DFT results

Within HSE06 on r2SCAN geometries, an In atom (bonded to 6 O; 2.68 Å from the defect) at interstitial H (charge +1; as a hydroxyl; nearest metals Ga at 2.5 Å, Ga at 2.5 Å, In at 2.7 Å, In at 2.7 Å and In at 3.0 Å) in amorphous InGaZnO4 generated with a cooling rate of 3 K/ps (remark: such values missed their lab check, which had only other elements; a learned potential made the glass; the sign means little, as η is near 1) is found to have a ¹¹⁵In quadrupolar coupling constant C_Q of 259 MHz.